Calculated properties

Pb4S3Se (P4/mmm); DFT (r2SCAN) (remark: without LO-TO splitting); top optical phonon: 209 cm-1